TaW2MoB4 (Pmm2); r²SCAN; reflectance at a wavelength of 450 nm: 51 %; reflectance at a wavelength of 550 nm: 54 %; reflectance at a wavelength of 633 nm: 57 %; reflectance at a wavelength of 650 nm: 59 %
rhombohedral InCu2Sr (R-3m); r²SCAN; reflectance at a wavelength of 450 nm: 49 %; reflectance at a wavelength of 550 nm: 53 %; reflectance at a wavelength of 633 nm: 66 %; reflectance at a wavelength of 650 nm: 68 %